DFT (r2SCAN) gives monoclinic Rb2WO4 (rubidium tungstate) (space group C2/m, monoclinic) a shear modulus of elasticity of 10 GPa and a Young's modulus of 27 GPa.
r2SCAN+rVV10 gives trigonal Y3Tm4P3S6 (space group P31m, trigonal) a shear modulus of elasticity of 46 GPa and a Young's modulus of 113 GPa.
DFT (r2SCAN) gives monoclinic Ta4Hf2C5 (space group C2/c, monoclinic) a shear modulus of elasticity of 174 GPa and a Young's modulus of 424 GPa.
r2SCAN+rVV10 gives cubic As4O6 (tetraarsenic hexoxide) (space group I-43m, cubic) a shear modulus of elasticity of 5 GPa and a Young's modulus of 12 GPa. Experimentally, As4O6 (amorphous) has a shear modulus of 4.5 GPa and a Young's modulus of 11.9 GPa.
r2SCAN+rVV10 predicts that monoclinic Ac4TeSeS4 (space group P2/m, monoclinic) has a shear modulus of elasticity of 23 GPa and a Young's modulus of 61 GPa.
r2SCAN+rVV10 gives monoclinic ZnGa2Se4 (zinc gallium selenide) (space group C2, monoclinic) a shear modulus of elasticity of 28 GPa and a Young's modulus of 71 GPa.
DFT (r2SCAN) gives YZrRe3Os (space group P63mc) a shear modulus of elasticity of 67 GPa and a Young's modulus of 183 GPa.
DFT (r2SCAN) predicts that Mo3Co2Si3 (space group Pm) has a shear modulus of elasticity of 137 GPa and a Young's modulus of 350 GPa.
DFT (r2SCAN) predicts that wurtzite BeTe (space group P63mc) has a shear modulus of elasticity of 42 GPa and a Young's modulus of 103 GPa.
DFT (r2SCAN) predicts that hexagonal CdNb2Ti4B10S2 (space group P-6m2, hexagonal) has a shear modulus of elasticity of 87 GPa and a Young's modulus of 215 GPa.
r2SCAN+rVV10 predicts that monoclinic VK2SbSe2S3 (space group Pm, monoclinic) has a shear modulus of elasticity of 7 GPa and a Young's modulus of 19 GPa.
DFT (r2SCAN) predicts that tetragonal Pd7Mn2I (space group I4/mmm, tetragonal) has a shear modulus of elasticity of 28 GPa and a Young's modulus of 70 GPa.